Calculated properties

When Cr1 F32 Sr3 Y8 (space group Pm) is calculated with r²SCAN0, the atomic volume is 12.9 Å3/atom.

We ran r2SCAN on Cu1 Ge1 Ti1 (space group P-62m) and found that its computed band-gap energy is 0.00 eV.